r2SCAN meta-GGA predicts that O on Si's site in diamond cubic Si (Fd-3m) (charge 0, C2v symmetry) has an average distance between the defect O and its 2 neighbouring Si atoms in a supercell of 64 lattice sites sampled at a single k-point of 1.694 Å and a net μ_spin of 0 μ_B.
HSE06 at r2SCAN's lattice gives F on C's site next to interstitial O in 4H-SiC (P63mc) (4H polytype, charge +1, Cs symmetry) an interatomic distance d_O–Si from the defect O, averaged over 2 adjacent Si atoms of 1.635 Å and an interatomic distance d_F–Si from the defect F, averaged over 2 adjacent Si atoms of 1.748 Å.
HSE06 at r2SCAN's lattice gives the Si_N–O_N center in beta-silicon nitride (charge -2, C1 symmetry) an interatomic distance d_O–Si from the defect O, averaged over 2 adjacent Si atoms of 1.632 Å.